Calculated properties

When a surface Zr atom (bonded to 6 O, and to Cl of the adsorbate; 1.2 Å below the adsorbate-free surface's top heavy atom; one of 4 alike) beside the adsorbed product of the step HfCl4 → HfCl3* + Cl* on clean monoclinic ZrO2(-111) slab (coverage 0.75 per nm²) is calculated with HSE06 ΔSCF on r2SCAN+rVV10 geometries (remark: its lab check passed, but had no case like this; the product may have lower forms; less sure for a transition metal in a compound), the core-level Zr 3d5/2 binding-energy shift (relative to the substrate's own line) is 0.18 eV.